Simulation summary

| formula | symmetry | system | functional | defect formation energy [eV] |
|---|---|---|---|---|
| TeTi3 | Pm-3n | neutral B at an interstitial site, Ti-rich environment, 32 atoms per supercell | PBEsol | 1.8 |
| Au3In4 | C2/m | neutral Au interstitial, 28-atom cell, Au-rich | r2SCAN | 0.3 |